Calculated properties

BaFe2PAs (100) in I4mm, t_film = 7.8 Å by RPBE (remark: doubtful) => workfunction 3.28 eV
Hf2Al3 (100) in Fdd2, t_film = 4.7 Å by DFT-PBEsol => workfunction 4.42 eV
Zr3CN2 (001) in I4/mmm, t_film = 20.9 Å by DFT-PBE => workfunction 2.42 eV
TiRu2Cu (110) in P4/mmm, t_film = 8.7 Å by DFT-PBEsol => workfunction 4.57 eV